melt-quenched amorphous InGaZnO4 (quench rate 270 K/ps), H atom (neighbours Ga at 1.56 Å (which has 3 O); nearest O at 2.76 and 2.79 Å) at an O vacancy holding one H (charge 0; as H on metal; the missing O was bonded to 1 In, 1 Ga and 2 Zn; nearest metals Ga at 1.9 Å, Zn at 2.4 Å, Zn at 2.5 Å, In at 2.9 Å and Ga at 3.4 Å); LAK on r²SCAN geometries (remark: a learned potential made the glass; this form is never the stable one in HSE06); local s spin magnetization inside the PAW sphere 0.001 electrons
the reaction MoOF4* + AlH2* → MoOF3* + AlH2F* on Mo(110); RPBE//rev-vdW-DF2; barrier height from the separately adsorbed reactants 0.37 eV
α-aluminum(III) oxide, Al-site Sb (SbAl), charge -3, spin 1/2, about C1 symmetry, nucleus: Sb with 3 O at 2.12 to 2.34 Å, part of the defect and with the most spin; HSE (remark: this charge is never the stable one); ¹²¹Sb quadrupolar coupling constant CQ 1251 MHz; η_EFG 0.86; integrated spin magnetization in the atom's Voronoi volume 0.412 electrons; integrated s spin density inside the atomic PAW sphere -0.001 electrons; spin-up minus spin-down p occupation in the atom's PAW sphere 0.316 electrons; integrated d spin density inside the atomic PAW sphere 0.021 electrons
NbCp(CO)4 adsorbed on Si-terminated NbSi2(10-12) precovered with 15.6 Nb per nm², slab cell with a surface area of 2.05 nm²; rev-vdW-DF2 (remark: the surface itself rearranges; it may split as it lands); q_ads (Bader) -4.70 e; ΔWF on adsorption -0.07 eV; largest harmonic frequency of the adsorbed species 3159 cm^-1
gaseous Te(iPr)2, name: diisopropyltellurium; B2GP-PLYP-D3(BJ)//ωB97X-D3(BJ) (remark: not checked against measurements); ionization energy without geometry relaxation 7.45 eV; adiabatic ionization energy 7.40 eV
gas-phase reaction SiH3I → SiH2 + HI; r²SCAN-D4//PBE0-D3(BJ) (remark: not checked against measurements; the saddle lies below the separated products); one-step activation enthalpy at 298 K 287.9 kJ mol⁻¹
amorphous gallium zinc oxide with an atomic Ga:Zn ratio of 2:1, O atom (bonded to 3 Ga; 3.27 Å from the defect) at an O vacancy holding two H (charge +2; as one H on metal and a hydroxyl; the missing O was bonded to 3 Ga; nearest metals Ga at 1.6 Å, Ga at 2.0 Å, Ga at 2.3 Å, Zn at 3.1 Å and Ga at 3.2 Å); r²SCAN (remark: such values missed their lab check; a learned potential made the glass); ¹⁷O NMR quadrupolar coupling parameter C_Q 4.97 MHz; quadrupolar asymmetry 0.41
the reaction CH2CHCH* + O* → CHCHCH* + OH* on Ni(111); harmonic transition-state theory on RPBE//rev-vdW-DF2; log10 k_fwd (s⁻¹ per site, unit coverages) at 200 °C 1.2; log10 k_fwd (s⁻¹ per site, unit coverages) at 300 °C 3.3; log10 k_fwd (s⁻¹ per site, unit coverages) at 400 °C 4.8; log10 of the backward rate constant in site⁻¹ s⁻¹ at 300 °C and unit coverages 4.0
Cu segregant at the N-terminated Ru(0001)/TiN(111) coincidence interface, on the most strongly compressed Ru site, 1.01 nm²/solute, 16:13 matched surface cells, rotated 13.9°, TiN strained by 0.3%/0.3%; r²SCAN (remark: not checked against measurements; an idealized interface, with no sites tried inside the TiN); impurity segregation energy with respect to the substitutional position in bulk Ru (negative = attractive) -0.59 eV
surface reaction CH3C* + O* ⟶ CH2C* + OH* on the Rh(111) slab; optB88-vdW//rev-vdW-DF2 (remark: not checked against measurements); reaction energy E_rxn, non-interacting separate adsorbates 0.56 eV
α-cristobalite SiO2(101) surface with 4.9 single silanol groups per nm², C atom (in C4H11OSi; bonded to 2 H, O and C) of the adsorbed product of the step O-H* + SiMe3(OEt) → O-SiMe2(OEt)* + CH4, adsorbate coverage of 0.61 per nm²; r²SCAN+rVV10 (remark: the product may have lower forms); distance from C to its nearest bonded H neighbour 1.09 angstrom; distance from C to its farthest bonded H neighbor 1.10 angstrom; r(C-O) 1.45 angstrom; bonded C–C distance 1.51 angstrom; height relative to the topmost heavy atom of the surface before adsorption 2.2 angstrom
gaseous Mo(CO)4(PF3)⁻, anion of: tetracarbonyl(trifluorophosphine)molybdenum; ωB97M-V//ωB97X-D3(BJ); spin multiplicity of the ground state 2
gaseous GeMe(vinyl), name: methyl(vinyl)germanium; ωB97M-V without VV10//ωB97X-D3(BJ); permanent electric dipole moment 0.83 D
reaction between adsorbed Pt(CH2CHCH2)2 and one hydrogen adatom yielding surface-bound Pt(CH2CHCH2) and CH3CHCH2 on the Si-terminated (011) face of PtSi (axes chosen so that b < a < c); rev-vdW-DF2 (remark: this method missed its lab check; the saddle is only one stage's, and another may be higher; DFT didn't follow the whole path); barrier height from the separately adsorbed reactants 1.88 eV
V_O near the interface of SiO2 on Si0.75Ge0.25(110), Si0.75Ge0.25 lattice-matched in plane to Si, 4.7 Å from interface 2 in a-SiO2, coordinated by 2 Si; HSE (remark: one site in one model; one charge is only metastable; this method missed its lab check; includes rebonding); ΔQ (+1/0) 18.9 amu^½ Å
Si at the Σ5 symmetric tilt grain boundary on the (210) plane with [001] tilt axis in fcc Cu, one solute per 0.86 nm² of GB, occupying the Cu site that is most compressed; r²SCAN (remark: this method missed its lab check); impurity segregation energy with respect to the substitutional position in bulk Cu (negative = attractive) 0.02 eV
the gas-phase reaction ZrI4 → ZrI3 + I; a collision-limit estimate on CCSD(T)//PBE0-D3(BJ) with Lindemann falloff (remark: not checked against measurements); log10(k_max / s⁻¹) at 300 °C in 100 Pa N2, with k_max an upper bound on the rate constant -13.6
O at an interstitial site in amorphous In-Ga-Zn oxide (In:Ga:Zn = 2:3:1 at. ratio), at a site where it rests at charge 0 as a peroxide ion, with O bonded to Ga at 2.06 Å, Ga at 2.24 Å, In at 2.28 Å, and O bonded to In at 2.19 Å, In at 2.45 Å, Fermi level at the conduction band minimum, against ½O2; HSE (remark: a learned potential made the glass; not checked against measurements, and a related check on crystals missed; one site in one model); E_form, charge state 0 0.29 eV; E_form, charge state -2 -1.04 eV
Ca-Sn co-doped wurtzite AlN with 8.33% Ca and 8.33% Sn on the cation sites, fully relaxed, single Al40Ca4Sn4N48 SQS; r²SCAN+rVV10; mean in-plane Born effective charge of N (plane normal to c) -2.57 e; average Born effective charge of N along the c axis -2.72 e
gas-phase reaction GaBr3(NH3) → GaBr3 + NH3; ωB97M(2)//PBE0-D3(BJ) (remark: this method missed its lab check); DH_298 (bond dissociation enthalpy) 121.1 kJ mol⁻¹
pair of neutral Ni and Ba atoms in vacuum, lowest-energy electronic solution found, vs. two non-interacting atoms; scalar-relativistic PBE0 (remark: not checked against measurements); interaction energy at a separation of 0.3 Å 9383.2 eV; interaction energy at a separation of 0.35 Å 6300.0 eV; interaction energy at a separation of 0.4 Å 4419.9 eV; interaction energy at a separation of 0.45 Å 3113.1 eV; interaction energy at a separation of 0.5 Å 2219.9 eV; interaction energy at a separation of 0.6 Å 1212.2 eV
hafnon (hafnium(IV) silicate), O-site N (NO), charge 0, spin 1/2, about Cs symmetry, nucleus: Hf with 7 O at 2.10 to 2.29 Å and 1 N at 2.16 Å, 2.16 Å from the atom with the most spin; PBEsol on HSE06 geometries; integrated spin magnetization in the atom's Voronoi volume -0.002 electrons
In2O3 (cubic, Ia-3) with a substitutional Hf content of 9.5×10²⁰/cm³ (3.12% of In lattice sites), periodic supercell, dopant charge state q = 0, site next to 6 O, undoped r2SCAN cell parameters, site point group 2, SOC not included; r²SCAN (remark: not checked against measurements; another form is close in energy, and other methods may prefer it); impurity potential seen by electrons 1.21 eV from EC at a crystal momentum transfer of 0.62 Å⁻¹ (rms matrix element × V_cell) 32 eV Å³
the gas-phase ligand exchange ZnCl2 + SiH2Cl2 → ZnHCl + SiHCl3; PBE0-D3(BJ)//ωB97X-D3(BJ) (remark: not checked against measurements); enthalpy barrier at 298 K with respect to the free reactants on the singlet potential energy surface 72.8 kJ mol⁻¹
monoclinic (P21/c) Hf0.5Zr0.5O2 with Ga on 12.5% of the cation sites and compensating vacancies on 3.12% of the O sites, clamped to the polar phase's (111) plane at 0% biaxial strain, in its own lowest orientation, one quasi-random Hf14Zr14Ga4O62 cell; r²SCAN (remark: not checked against measurements; the monoclinic phase is strongly distorted); one third of the trace of the static dielectric tensor at fixed strain 24.6; static out-of-plane κ at fixed strain, long axis ≈55° and twofold axis ≈55° from the film normal, normal within its acute angle 21.2; average high-frequency dielectric constant ε∞ 4.57; lowest principal clamped static permittivity ε^S 17.1; intermediate principal value of the clamped static dielectric tensor 22.8; highest principal component of the static clamped-strain permittivity 33.9
interstitial H near the interface of Al2O3 on As-terminated In0.5Ga0.5As(001), 1.6 Å into the In0.5Ga0.5As from interface 2, the lower As-terminated (001) face of In0.5Ga0.5As against Al2O3, bonded to 1 As at charge +1, bonded to 1 As at charge -1, Fermi level at the VBM of In0.5Ga0.5As, against H2 molecules; HISS (remark: one site in one model; its depth differs with its charge; not checked against measurements); E_form(q = -1) 0.92 eV
tungsten monocarbide [P-6m2, #187], Li diffusing by the vacancy mechanism, substitutional on the W site, paired with V_W; PBEsol on r²SCAN geometries (remark: not checked against measurements); vacancy–solute binding energy, positive for attraction 0.51 eV
surface reaction CH3C* + O* ⟶ CH2C* + OH* on the Ir(211) slab; rev-vdW-DF2 (remark: this method missed its lab check); barrier height from the separately adsorbed reactants 1.31 eV
gaseous FeBr2(CO)4, name: dibromotetracarbonyliron; ωB97M-V//ωB97X-D3(BJ); Fe-centred 3d character of the orbital holding the additional electron in the structurally relaxed anion 66 %; Br-centred 4p character of the orbital holding the additional electron in the structurally relaxed anion 26 %; root-mean-square (RMS) radius of the orbital occupied by the extra electron in the geometry-optimized anion 1.8 angstrom
clean m-HfO2(001), Cl atom (bonded to Mo, and to Hf of the surface) of intact adsorbed MoO2Cl2, adsorbate coverage of 0.95 per nm²; HSE06 ΔSCF on r²SCAN+rVV10 geometries (remark: its lab check passed, but had no case like this; the surface is metastable, as it has a lower form; partly dissociated, with a bond stretched by over 18%; at best metastable, as a reacted form is lower; a bond of the surface opens); Cl 2p3/2 core-level binding energy (CLBE, from the surface's pre-adsorption vacuum level, aligned to one measured peak) 203.85 eV
the reaction CH3NC(CH3)NCH* → CH3NC(CH3)N* + CH* on Ru/Si-terminated CsCl-type RuSi(110); harmonic transition-state theory on RPBE//rev-vdW-DF2; lg(k_fwd/s⁻¹) at 200 °C 2.1; lg(k_fwd/s⁻¹) at 300 °C 4.0; lg(k_fwd/s⁻¹) at 400 °C 5.4; log10 of the backward rate constant in site⁻¹ s⁻¹ at 300 °C and unit coverages 5.9
gaseous InMeI, name: iodo(methyl)indium; B2GP-PLYP-D3(BJ)//ωB97X-D3(BJ) (remark: not checked against measurements); ionization energy without geometry relaxation 7.50 eV; adiabatic ionization energy 6.62 eV; AEA 2.22 eV